{"compound": "BaBi₃(311) surface", "space_group": "Pm-3m", "system": "4.6 Å thick film", "method": "hybrid DFT (HSE06)", "remark": "doubtful", "work function [eV]": 2.81}
{"compound": "Mg4Cu2AuGe", "space_group": "C2/m", "method": "DFT (r2SCAN)", "density of states within about 0.4 eV of the Fermi level [states/eV per atom]": 0.267, "energy of mixing from Mg4Au3Ge and Mg4Cu3Ge in the R-3m structure [meV/atom]": -16.90}
{"compound": "Ca₂Pt₇CuP₃", "space_group": "I-4m2", "system": "neutral vacant Pt site (site 3 of 4), 26-atom supercell, referenced to the pure elements", "method": "r2SCAN+SOC", "remark": "doubtful: it includes the strain energy of another functional's geometry", "formation energy [eV]": 1.26}
{"compound": "MgZn₄O₅", "space_group": "Immm", "method": "rigid-ion Morse (force field)", "volume [Å³/atom]": 9.1}
{"compound": "CrRh3", "space_group": "P63/mmc", "system": "(0001) surface, 4.2 Å film", "method": "mBEEF", "remark": "doubtful", "work function [eV]": 5.01}
{"compound": "Zr₅Ta₃C₄", "space_group": "Cm", "method": "DFT (PBEsol)", "bulk modulus [GPa]": 167}
{"compound": "Sr₂CuGe₂", "space_group": "C2/m", "method": "DFT (LDA)", "density of states within about 0.2 eV of the Fermi level [states/eV per atom]": 0.496}
{"compound": "Hf₅Fe₄Pd", "space_group": "P4/mmm", "method": "DFT (PBEsol)", "remark": "doubtful", "density of states within about 0.2 eV of the Fermi level [states/eV per atom]": 0.484}
{"compound": "L12 ScAl₃", "system": "neutral vacant Sc site, 32-atom simulation cell, Sc-rich chemical potentials", "method": "rev-vdW-DF2", "remark": "doubtful: it includes the strain energy of another functional's geometry", "formation energy [eV]": 2.37}
{"compound": "HfPd₂Au₆(001) surface", "space_group": "C2/m", "system": "12.3 Å thick film", "method": "hybrid DFT (HSE06)", "work function [eV]": 4.72}
{"compound": "PtPdAl", "space_group": "Pnma", "system": "substitutional Si on the Al site, site fraction 1/8", "method": "PET-OMat-S (machine-learned potential)", "substitution energy [eV]": 0.72}
{"compound": "MgGa(11-20) surface", "space_group": "P-6m2", "system": "6.3 Å thick film", "method": "r2SCAN+SOC", "remark": "doubtful", "density of states within about 0.2 eV of the Fermi level [states/eV per atom]": 0.409}
{"compound": "gamma-CuMoO4", "space_group": "P-1", "system": "N substituting for O (site 6 of 12), 1 in 24", "method": "DFT (PBEsol)", "net spin moment of the cell [μB]": 3, "largest spin moment on one atom [μB]": 0.556}
{"compound": "Au₃Ag₂In(001) surface", "space_group": "P2/m", "system": "19.2 Å thick film", "method": "hybrid DFT (HSE06)", "calculated band gap [eV]": 0.00}
{"compound": "Ba3SrNb2O9", "space_group": "P-3m1", "system": "Lu substituting for Ba (12-fold site), 1 in 9", "method": "hybrid DFT (HSE06)", "remark": "doubtful: it includes the strain energy of another functional's geometry", "substitution energy [eV]": 2.02}
{"compound": "Zr2MoGe2", "space_group": "P4/mbm", "method": "optPBE-vdW", "density of states within about 0.2 eV of the Fermi level [states/eV per atom]": 0.348}
{"compound": "ZnCd₅B₂P₂O₁₄", "space_group": "P1", "method": "DFT (r2SCAN)", "calculated band gap [eV]": 2.92}
{"compound": "Ca₆InO₈", "space_group": "Fm-3m", "system": "neutral Kr in an interstitial position, simulation box of 30 atoms", "method": "DFT (r2SCAN)", "density of states within about 0.4 eV of the Fermi level [states/eV per atom]": 0.308}
{"compound": "Pt₂Si₃", "space_group": "P6₃/mmc", "system": "substitutional Ni on the Si site (4-fold site), site fraction 1/18", "method": "DFT (PBEsol)", "density of states within about 0.4 eV of the Fermi level [states/eV per atom]": 0.309}
{"compound": "Zr3Pt4", "space_group": "R-3", "system": "Pd substituting for Pt (site 1 of 3), 1 in 16", "method": "DFT (r2SCAN)", "substitution energy [eV]": 0.55}
{"compound": "WRh₅", "space_group": "P-62m", "method": "DFT (r2SCAN)", "lattice constant a [Å]": 4.718, "lattice constant c [Å]": 4.342, "density [g/cm³]": 13.85, "mean distance to the nearest neighbour [Å]": 2.680, "shortest distance between two atoms [Å]": 2.678}
{"compound": "TiAu2", "space_group": "I4/mmm", "system": "Ta substituting for Ti, 1 in 9", "method": "DFT (r2SCAN)", "lattice constant a [Å]": 3.441, "lattice constant c [Å]": 8.586, "mean distance from the doped site to its 10 nearest neighbours [Å]": 2.834, "change in volume per atom [%]": 0.410}
{"compound": "YAuSi(001) surface", "space_group": "Pnma", "system": "15.4 Å thick film", "method": "hybrid DFT (HSE06)", "calculated band gap [eV]": 0.00}
{"compound": "ZrPt6Al", "space_group": "P4/mmm", "system": "neutral Pt vacancy (next to 4 Al and 8 Pt), 32-atom cell", "method": "DFT (r2SCAN)", "density of states within about 0.4 eV of the Fermi level [states/eV per atom]": 0.411}
{"compound": "CrRhNi₆", "space_group": "P-6m2", "system": "substitutional Au on the Ni site (site 1 of 2), site fraction 1/18", "method": "DFT (PBEsol)", "density of states within about 0.4 eV of the Fermi level [states/eV per atom]": 1.682, "spin polarisation near the Fermi level [%]": 15.80, "net spin moment of the cell [μB]": 8.79, "largest spin moment on one atom [μB]": 2.012}
{"compound": "MoRh₂", "space_group": "Pnma", "method": "DFT (PBEsol)", "formation energy [eV/atom]": -0.27}
{"compound": "Ba₂MgCu₃As₄", "space_group": "P-4m2", "system": "neutral vacant As site (site 3 of 3), simulation box of 30 atoms", "method": "DFT (r2SCAN)", "density of states within about 0.4 eV of the Fermi level [states/eV per atom]": 0.141}
{"compound": "TaNbC₂", "space_group": "P-6m2", "system": "substitutional Si on the C site (next to 3 Nb and 2 Ta), site fraction 1/16", "method": "r2SCAN+SOC", "remark": "doubtful", "substitution energy [eV]": 3.38}
{"compound": "Nb6WZn", "space_group": "I4/mmm", "system": "Cu substituting for Zn, 1 in 4", "method": "r2SCAN+SOC", "substitution energy [eV]": 0.33}
{"compound": "V₃Mo₂Cr₄(10-10) surface", "space_group": "P-3m1", "system": "3.6 Å thick film", "method": "DFT (r2SCAN)", "density of states within about 0.2 eV of the Fermi level [states/eV per atom]": 1.037}
{"compound": "Au₈Ag₃In₂(110) surface", "space_group": "Cmmm", "system": "7.0 Å thick film", "method": "hybrid DFT (HSE06)", "work function [eV]": 4.31}
{"compound": "NbCo₂Cu(110) surface", "space_group": "Fm-3m", "system": "10.2 Å thick film", "method": "DFT (r2SCAN)", "mean distance to the nearest neighbour [Å]": 2.446, "distance between the film's outermost nuclei [Å]": 8.438, "shortest distance between two atoms [Å]": 2.395}